Q: What does B1WC give for SrAsH in No. 160 (-0.75% biaxial strain parallel to (0001))?
A: The computed E_gap is 1.4 eV.

Q: What does HSE give for Zn2CrS4 in Fmm2?
A: The total magnetic moment per atom is 0.3 μB per atom.